Calculated properties

Calculations on a 2D slab of MnAlP2S6 with DFT-LDA yield a work function φ of 4.1 eV.

With r²SCAN, we obtain for a 2D slab of MoReTe4 a work function φ of 4.5 eV.

With r²SCAN, we obtain for a sheet of NbSSe (+4.5% uniaxial strain in its plane, at right angles to a shortest lattice vector) (remark: doubtful) a work function φ of 5.8 eV.

Calculations on a 2D slab of TaTeSe (+2.4% in-plane uniaxial strain perpendicular to the shortest lattice vector, other dimensions fixed) with r²SCAN yield a work function φ of 5.2 eV.

With GGA-PBE, we obtain for a sheet of NbMoS3Se (+0.75% uniaxial strain along a shortest lattice vector) (remark: doubtful) a work function φ of 6.0 eV.

With HSE, we obtain for a 2D slab of Nb2Se2STe (lattice fixed to that of Mo2Se2STe) (remark: doubtful: this k-mesh is coarse for a metal) a work function φ of 4.9 eV.

Calculations on a 2D slab of Nb4SiS4 with GGA-PBEsol (remark: doubtful) yield a work function φ of 5.4 eV.

Calculations on a 2D slab of HfTi2Se6 with GGA-PBEsol yield a work function φ of 5.3 eV.

With GGA-PBE, we obtain for a 2D slab of WS2 a work function φ of 5.7 eV.

With HSE, we obtain for a 2D slab of HfZrTe2Se2 (both in-plane lattice constants changed by -0.8%) (remark: doubtful: the step to a band edge, which was taken from another method's bands, may not hold here) a work function φ of 4.9 eV.

Calculations on a 2D slab of NbS2 (both in-plane lattice constants changed by +1.5%) with GGA-PBEsol yield a work function φ of 5.3 eV.

Calculations on a 2D slab of TiTe2 with GGA-PBEsol yield a work function φ of 4.9 eV.